Sc6GeP2Se3 (C2/m) by r²SCAN → ΔE_f -1.71 eV atom⁻¹
CuPt5Pd4 (P4/mmm) by r²SCAN → ΔE_f -0.06 eV atom⁻¹
FeTaSe3 (P21/m) by HSE → calculated electronic band gap 0.00 eV
Fe2Co2CaBaO7 (P1) by r2SCAN+U → ΔE_f -2.04 eV atom⁻¹
Fe6MnGe6 (P6/mmm) by r²SCAN → real permittivity ε′ at 633 nm -1.8, imaginary dielectric function ε_2(633 nm) 18
Os3MgK2O12 (R-3m) by r²SCAN → calculated electronic band gap 0.00 eV
LaBiV2O8 (I-4m2) by HSE → calculated electronic band gap 4.46 eV
CsEuHgTe3 (Cmcm) by r2SCAN+rVV10 → occupation n_5p per Cs atom 6.0, Cs 5p-band center vs. E_F (occupied states) -8.30 eV, occupation n_5d per Eu atom 1.8, occupation n_4f per Eu atom 6.6, Eu 4f-band center vs. E_F (occupied states) -0.60 eV, occupation n_5d per Hg atom 9.9